DFT results

CdSnSe<sub>2</sub>, 2D form, on the lattice of SnHgSe2 by DFT-LDA (remark: doubtful) -> electron affinity 4.10 eV
TiHf<sub>2</sub>S<sub>3</sub>Se<sub>3</sub>, 2D form by HSE06 hybrid DFT -> electron affinity 5.07 eV
ordered MoS<sub>1.5</sub>Te<sub>0.5</sub>, 2D form by r2SCAN meta-GGA (remark: doubtful) -> electron affinity 3.66 eV
Sn<sub>3</sub>ZrS<sub>8</sub>, 2D form, -1.5% uniaxial strain in its plane, at right angles to a shortest lattice vector by DFT (PBE) -> electron affinity 5.82 eV
ordered Sn<sub>0.5</sub>Ge<sub>0.5</sub>O<sub>2</sub>, 2D form, +1.6% uniaxial strain along a shortest lattice vector by HSE06 hybrid DFT -> electron affinity 5.13 eV
MnBi2S4, sheet, -0.5% biaxial strain in its plane by AM05 -> electron affinity 4.51 eV
PtSe2, sheet, -1% biaxial strain in its plane by RPBE -> electron affinity 4.23 eV
WS<sub>2</sub>, 2D form by optB88-vdW -> electron affinity 4.10 eV
CoCl<sub>2</sub>, 2D form, +2% uniaxial strain along a shortest lattice vector by DFT (PBE) -> electron affinity 5.90 eV
SnHf<sub>2</sub>S<sub>3</sub>Se<sub>3</sub>, 2D form, +1.5% biaxial strain in its plane by DFT (PBE) -> electron affinity 5.57 eV
NiO<sub>2</sub>, 2D form, -1.5% biaxial strain in its plane by HSE06 hybrid DFT -> electron affinity 6.70 eV
InSe, 2D form, +2% biaxial strain in its plane by HSE06@PBE -> electron affinity 3.44 eV